First-principles data

PET-MAD-S 1.6 (machine-learned potential) predicts that the point defect Sb$_{S}$ in Pb$_{3}$S$_{2}$Se (P$\bar{3}$m1, #164) (1 in 8) has a substitution energy of 1.85 eV.
PET-MAD-S 1.6 (machine-learned potential) gives a nanosheet of HfSn$_{2}$Se$_{6}$ a formation enthalpy of -0.74 eV/atom.
PBE predicts that a (110)-oriented surface of full-Heusler VMn$_{2}$Al (6.2 Å film) (remark: doubtful) has an average DOS within approximately ±0.2 eV of the Fermi level of 0.934 states/eV per atom, a spin polarization around the Fermi energy of -23.07 % and a max. atomic spin moment m$_{s}$ of 2.666 Bohr magnetons.
PBE+D3(BJ) predicts that a nanosheet of WMo$_{2}$S$_{4}$Se$_{2}$ (Cm, #8) (1 layer) has a calculated band gap E$_{g}$ of 1.72 eV.
PBEsol predicts that La substituting for Zr (site 1 of 2) in HfZr3O8 (P-4m2) (8.33% La) has a max. atomic spin moment m$_{s}$ of 0.067 Bohr magnetons.
PET-OMat-S (machine-learned potential) gives the (001) surface of Ni3Zn2Sn2 (C2/m) (9.4 Å film) a γ$_{surf}$ of 1.09 J m-2.
PBEsol predicts that a (010)-oriented surface of CdSbS$_{2}$Br (C2/m, #12) (3.9 Å film) has an avg. NN distance r$_{NN}$ of 2.514 Å, a film thickness (nucleus to nucleus) of 2.974 Å and a minimum atomic pair distance r$_{min}$ of 2.444 Å.
PBE gives P substituting for O (4-fold site) in orthorhombic LaInO3 (Pnma) (4.17% P) a calculated largest energy gap near the Fermi level of 1.133 eV and a calculated ε(lowest unoccupied) − ε(highest occupied) of 0.469 eV.
PBE predicts that a (11$\bar{2}$0)-oriented surface of Be$_{2}$YN$_{2}$Br (P$\bar{6}$m2, #187) (6.3 Å film) (remark: doubtful: the cells may differ in a second way, such as a distortion that only some of them made, so their differences needn't come from the stated change) has a γ$_{surf}$ of -0.70 J m-2.
revPBE gives the neutral point defect Ge$_{Si}$ (site 4 of 4) in GeSi$_{2}$ (P$\bar{1}$, #2) (24-atom cell) a calculated largest energy gap near the Fermi level of 0.642 eV and a calculated ε(lowest unoccupied) − ε(highest occupied) of 0.642 eV.
PBEsol predicts that tin disulfide (SnS$_{2}$) (Fd$\bar{3}$m, #227) has a formation enthalpy of -0.45 eV/atom. In the lab, SnS2 (P-3m1) shows a formation enthalpy of -167.4 kJ/mol (298 K).
LDA predicts that ordered Hg$_{0.5}$Zn$_{0.5}$Se$_{0.5}$Te$_{0.5}$ (P3m1, #156) has a C44 of 12.50 GPa, a Poisson's ratio (Hill) of 0.384, an isotropic aggregate V$_{P}$ of 3.205 km/s, a transverse elastic wave velocity in the polycrystal of 1.393 km/s and a Debye temperature from elastic constants of 154.4 K.
SevenNet-l3i5 (machine-learned potential) predicts that V$_{2}$Mn (P$\bar{3}$m1, #164) has a shear modulus (VRH average) of 61.71 GPa, an E$_{Hill}$ of 165.7 GPa, a C11 of 300.6 GPa, a C12 of 161.7 GPa, a C13 of 95.28 GPa and a C33 of 282.1 GPa.
AM05 gives Ta$_{5}$NbN$_{3}$ (Cm, #8) an average DOS within approximately ±0.4 eV of the Fermi level of 0.369 states/eV per atom.
PBE predicts that the (10-10) surface of RuCo (P-3m1) (9.2 Å film) has a γ$_{surf}$ of 2.39 J m-2.
PBE0@PBE gives a (11$\bar{2}$0)-oriented surface of BeCdSSe (R3m, #160) (5.8 Å film) a calculated direct band gap of 3.949 eV.